single Na impurity in organosilicate low-k glass (SiCOH) with one methyl group for each three Si, q = 0 e, averaged over the simulation cells by r2SCAN (remark: the glass is a bond-switching model) → Bader charge on the sodium (Na) atom before migration 0.42 e, total spin magnetic moment at the initial NEB endpoint 1 μB, minimum Na–neighbour separation at the beginning of the migration path 2.48 Å, network deformation energy of the glass in the initial configuration of the diffusion hop 0.09 eV
interstitial Na atom in normal-density a-SiO2 generated by bond switching, in the 0 charge state, mean over the most stable site of each cell by r2SCAN (remark: the glass is a bond-switching model; charge or spin leaves the guest in some cells) → Q_B(Na) 0.70 e, total spin moment of the cell 1 μB
tetragonal tungsten disilicide (space group I4/mmm, no. 139), Na diffusion via vacancies, on the Si sublattice, in a pair with one Si vacancy by r2SCAN → net Bader charge of the Na atom in the transition state 0.72 e, transition-state sodium magnetic moment 0.0 μB, relaxation volume at the saddle point 6.2 Å3, minimum Na-Si distance at the transition state 2.58 Å, minimum Na-W distance at the transition state 2.70 Å
Na interstitial in hydrogenated amorphous silicon carbonitride (a-SiCN:H, 39 at.% H), in the 0 charge state, mean over the most stable site of each cell by r2SCAN (remark: the glass is a bond-switching model; charge or spin leaves the guest in some cells) → Q_B(Na) 0.76 e, total spin moment of the cell 1 μB